(101)-oriented alpha-cristobalite SiO2 with 4.9 Q3 Si-OH surface sites per nm², band of the rock of CH3 bonded to N (the 3rd highest in wavenumber of 3 such; 4 modes per cell) at the reacting site before the step O-Hf(C5H5)(NMe2)2* → O-HfH(C5H5)(NMe2)* + MeN=CH2 (earlier: HfCp(NMe2)3 binds at O-H and loses NMe2 as HNMe2), 1.6 nm² cell by rev-vdW-DF2 (remark: such values missed their lab check in r2SCAN+rVV10) -> intensity-weighted mean harmonic frequency 1047 cm-1
otherwise hydrogen-saturated 2×1 silicon (001) surface, band of the symmetric Si-H stretch of SiH2 bonded to two Si (one mode per cell) at the reacting site after the step Si2H6(g) → Si2H5* + H* (at the two atoms of one dimer (bare Si and bare Si)), 2.4 nm² cell by DFT (PBEsol) (remark: the product may have lower forms) -> harmonic frequency 2108 cm-1